- orthorhombic FeNi$_{4}$Pt$_{3}$ (Pmm2, #25): DFT-HSE06 calculated E$_{g}$ 0.00 eV
- monoclinic C$_{2}$H$_{4}$N$_{2}$Te$_{2}$ (P2$_{1}$/c, #14): MN12-SX calculated E$_{g}$ 1.81 eV